Computed values

Within r2SCAN, orthorhombic Ti-W-Co-Ni compound Ti6W3CoNi2 (#65) (remark: doubtful: a missing or small moment may come from starting with too little spin, or none) is found to have an energy of mixing ΔE_mix (reference states: Ti2WCo and Ti2WNi, both in space group P4/mmm) of 14.35 meV per atom.